Computed values

When LiAlB4 in P6/mmm is calculated with DFT (r2SCAN), the G is 114 GPa and the Young's modulus of elasticity is 267 GPa.
When cubic antiperovskite Ca₃PN is calculated with DFT (r2SCAN), the G is 58 GPa and the Young's modulus of elasticity is 136 GPa.